DFT results

Compound & Symmetry & System & Theory & Remark & Result \\
\hline
Ag$_2$GeMoN$_4$ & I$\bar{4}$ & - & DFT-HSE06 & - & lowest optical phonon at the zone centre (negative if imaginary) 59.06 cm⁻¹ \\
Ta5Co & P2/m & - & DFT (LDA) & - & net moment 0.08 μB per atom \\
Be$_3$Zn$_3$S$_2$Se$_4$ & Cm & - & DFT-r2SCAN & - & mean electron mass 0.24 electron masses \\
Ga$_4$SiO$_4$ & I$\bar{4}$ & - & GFN1-xTB (tight binding) & - & volume 17.4 Å³ per atom \\
K$_2$CaIBr$_3$ & Cm & uniaxial strain ∥ [010]: +2% & DD-RSH-CAM & - & calculated band gap 6.23 eV \\
YHgO$_6$I & P312 & - & MACE-MPA-0 (machine-learned potential) & - & volume 14.2 Å³ per atom \\
AgLiTe & Pnma & - & DFT-r2SCAN & without LO-TO splitting & top optical phonon 319 cm⁻¹ \\
CaAgZnSi2 & I-4m2 & +3% biaxial strain in the (001) plane, other dimensions held & MS2 & - & density of states within about 0.2 eV of the Fermi level 0.214 states/eV per atom \\
SrNiCuZn & R3m & - & DFT-PBEsol & - & lowest optical phonon at the zone centre (negative if imaginary) 68.00 cm⁻¹; resistivity from phonons at 300 K (in the basal plane) 8.914 μΩ cm; resistivity from phonons at 300 K (along c) 42.82 μΩ cm; electron-phonon coupling constant λ 0.263; electrons' mean free path at 300 K 11.33 nm \\
Li$_2$RaGeSe$_4$ & I$\bar{4}$2m & under biaxial strain of -0.8% in the (001) plane & DFT-HSE06 & - & strain normal to the (001) plane 0.876 % \\
GaAlAsSb & Pmc2$_1$ & under biaxial strain of +0.5% in the (100) plane & SCAN0 & - & calculated band gap 1.63 eV \\
Ge2SSe3 & Pm & on the lattice of Hf2SSe3 & r2SCAN+D3(BJ) & - & mean distance to the nearest neighbour 2.540 Å; mean distance from the Ge site to its 6 nearest neighbours 2.578 Å \\